{"compound": "Ga-Zn-O in the amorphous phase (Ga:Zn at. ratio 1:5)", "system": "O atom (bonded to 1 Ga and 2 Zn; 3.75 Å from the defect) at interstitial H (charge +1; as a hydroxyl; nearest metals Zn at 2.4 Å, Zn at 2.5 Å, Zn at 2.5 Å, Zn at 2.6 Å and Zn at 2.6 Å)", "method": "LAK on r2SCAN geometries", "remark": "such values missed their lab check; a learned potential made the glass", "oxygen-17 quadrupolar coupling C_Q [MHz]": 4.07}
{"compound": "gas-phase oxidative addition MoHCp(CO)2 + CH3OH → MoH2(CH3O)Cp(CO)2", "method": "ωB97X-D3(BJ)", "remark": "a species has a lower, rearranged form", "298 K reaction entropy at 1 bar [J/(mol K)]": -171.2, "zero-point vibrational energy contribution to the heat of reaction [kJ mol⁻¹]": -2.7}
{"compound": "reaction Mo(N(CH3)2)4* + H* → Mo(N(CH3)2)3* + HN(CH3)2* on Mo/Si-terminated tetragonal MoSi2(110)", "method": "rev-vdW-DF2", "remark": "this method puts whole depositions too far uphill", "energy of reaction with all species adsorbed separately [eV]": -0.89}
{"compound": "diamond cubic silicon", "space_group": "Fd-3m", "system": "pair made of a substitutional Se atom and a substitutional Pt atom (SeSi–PtSi), most stable geometry for each charge state", "method": "DFT (r2SCAN)", "remark": "the spin is unsure", "P_min (q = 0), lowest principal value of the elastic dipole tensor Pij (P > 0 for expansion) [eV]": -9.0, "second-largest principal component of the elastic dipole tensor for charge state 0 (positive if the defect expands the lattice) [eV]": 5.8, "largest principal value of the elastic dipole tensor in charge state 0 (positive for lattice expansion) [eV]": 7.5}
{"compound": "Ru(0001) with one hcp-bound O atom per four top-layer Ru atoms (2×2 periodicity)", "system": "O atom (in C12H9Co2O6; bonded to C, and to Ru of the surface; O-C 1.24 Å, O-surface Ru 2.19 Å; one of 2 alike) of reacted dicobalt hexacarbonyl tert-butylacetylene (split into C12H9Co2O6 (on O and Ru) and H (on Ru)), θ = 0.57 nm⁻²", "method": "r2SCAN ΔSCF on r2SCAN+rVV10 geometries", "remark": "its lab check passed, but had no case like this; other products may be lower", "O 1s core-level binding energy (CLBE, Fermi-level reference, aligned to one measured peak) [eV]": 530.86}
{"compound": "amorphous In-Zn oxide (In:Zn = 2:1)", "system": "Zn atom (bonded to 4 O; 3.99 Å from the defect) at an O vacancy (charge 0; the missing O was bonded to 4 In; nearest metals In at 1.4 Å, In at 2.0 Å, In at 2.4 Å, In at 2.8 Å and Zn at 3.7 Å)", "method": "LAK on r2SCAN geometries", "remark": "such values missed their lab check; a learned potential made the glass", "C_Q (e²qQ/h) of ⁶⁷Zn [MHz]": -22.3}
{"compound": "ordered In0.25Al0.75As", "space_group": "P-43m", "system": "Pd at the In position (PdIn), ordered alloy, elemental reference states for all atomic chemical potentials", "method": "rev-vdW-DF2 with HSE06 band edges", "remark": "not checked against measurements", "defect formation enthalpy with the Fermi energy at midgap [eV]": 1.66, "equilibrium charge state for a mid-gap Fermi level [e]": -1}
{"compound": "clean InN(0001)-(2×2) surface with In adatoms", "system": "reaction GeH4(g) → GeH3* + H* (dissociative adsorption; GeH3 goes to the In rest atom and H to the In adatom) at an adatom and the nearest rest atom (bare In and bare In), A = 1.30 nm² per surface cell", "method": "transition-state theory on rev-vdW-DF2//r2SCAN+rVV10", "remark": "r2SCAN+rVV10 missed its lab check on barriers; its electronic state is in doubt; the path was followed in a higher electronic state; the surface has already gained unpaired spins", "log10[k(400 °C)/s⁻¹], starting from the adsorbed state": 8.2, "log10[k(550 °C)/s⁻¹], starting from the adsorbed state": 8.8, "log10[k(700 °C)/s⁻¹], starting from the adsorbed state": 9.3}